According to DFT-HSE06, the (11-20) surface of trigonal Cs2LiIrBr6 (cesium lithium iridium bromide) [P-3m1] (14.9 Å thick) has a computed smallest direct gap of 2.986 eV.
In the lab, TiSe2 (P-3m1) shows a = 3.535 Å (CdI2 type). According to r2SCAN+D3(BJ), 1T-TiSe2 has an a-axis lattice constant of 3.534 Å and a length of lattice vector c of 6.046 Å.
According to DFT-HSE06, a neutral titanium monovacancy (V_Ti) in orthorhombic Ca2TiO4 (calcium titanium oxide) [Fddd] (28-atom supercell) (remark: doubtful: the run may have ended in a false, metastable or unconverged electronic or spin state) has a computed widest DOS gap near the Fermi level E_F of 1.402 eV, a computed HOMO-LUMO energy gap ΔE_HL of 1.185 eV, a total spin moment per cell of 4 μB and a largest on-site spin moment of 0.987 μB.
At the DFT-HSE06 level, indium on the zinc site (In_Zn) (site 1 of 2) in triclinic Ca2Zn2As3 (calcium zinc arsenide) [P-1] (substituted fraction x = 1/8) shows a computed widest DOS gap near the Fermi level E_F of 0.376 eV and a computed HOMO-LUMO energy gap ΔE_HL of 0.000 eV.